Simulation summary

[PBE] HfWO4 (space group P4/mmm): DOS within ~0.2 eV of EF = 0.773 states/eV per atom
[rev-vdW-DF2] Ge2S3Se (space group P3m1): DOS within ~0.2 eV of EF = 0.176 states/eV per atom
[WC] W3GeSi5 (space group Imm2) (remark: doubtful): DOS within ~0.2 eV of EF = 0.105 states/eV per atom
[PBEsol] Ta3Nb2C5 (space group R-3m), +2% uniaxial strain along [11-20]: DOS within ~0.2 eV of EF = 0.338 states/eV per atom, strain energy Es = 6.901 meV atom⁻¹, σ (uniaxial, tension positive) = 9.745 GPa